Simulation summary

formula, space group, system, method, remark, result
Li2CdSiSe2STe, No. 8, "biaxial ε∥ = +1.6%, (001) plane", PBEsol, without LO-TO splitting, highest zone-center phonon 481 cm-1
LaHfC, No. 59, -, SG4, -, density of states within about 0.2 eV of the Fermi level 0.870 states/eV per atom